Calculated properties

Crystal & Case & Functional & Remark & Result \\
\hline
amorphous SiO2 with 4.1 F per nm² & etch step (*O)2SiF2 + Cl2(g) → (*O)SiClF2 + *OCl (Cl2 breaking the Si-O back bond; once the site has reacted with 1 HF), at a site where one Si atom starts bonded to F at 1.56, F at 1.57, O at 1.60, O at 1.60 Å, 1.45 nm² cell & transition-state theory on r²SCAN+rVV10 & this method missed its lab check on barriers; a lower path may exist; one patch of a glass that a learned potential made; one site of one small amorphous model; the surface is metastable, as it has a lower form & log10 of the rate of crossing the barrier in s⁻¹ (from the gas at 1 Torr, per free site, 25 °C) -47.2; log10 of the rate of crossing the barrier in s⁻¹ (from the gas at 1 Torr, per free site, 250 °C) -26.4; log10 of the rate of crossing the barrier in s⁻¹ (from the gas at 1 Torr, per free site, 600 °C) -15.2; log10 of the rate constant of crossing the barrier in s⁻¹ (from the adsorbed state, 25 °C) -41.9; log10 of the rate constant of crossing the barrier in s⁻¹ (from the adsorbed state, 250 °C) -19.3; log10 of the rate constant of crossing the barrier in s⁻¹ (from the adsorbed state, 600 °C) -7.2 \\
amorphous In-Ga-Zn oxide (In:Ga:Zn = 2:1:2) & Zn atom (bonded to 5 O; 3.39 Å from the defect) at an O vacancy holding one H (charge -1; as H on metal; the missing O was bonded to 1 In, 1 Ga and 1 Zn; nearest metals Ga at 1.5 Å, Zn at 1.9 Å, In at 2.0 Å, Zn at 3.4 Å and Zn at 3.7 Å) & HSE06 on r²SCAN geometries & such values missed their lab check; a learned potential made the glass; it may ionize in a larger cell; metals trap two of the electrons, and in HSE06 such forms are almost never as stable as charge +1; the sign means little, as η is near 1 & quadrupole coupling C_Q of ⁶⁷Zn -16.1 MHz \\